Calculated properties

formula; space group; system; theory; result
Ag1 Cl2 Cu1; P3m1; biaxial ε_∥ = +1.2%, (0001) plane; GFN1-xTB (tight binding); "E(ε) − E(0) 1.052 meV atom⁻¹; average in-plane stress (tensile positive) 0.599 GPa"
MoSSe; -; sheet, -1% biaxial strain in its plane; r2SCAN; "E(ε) − E(0) 3.342 meV atom⁻¹; average in-plane stress (tensile positive) -1.653 N/m"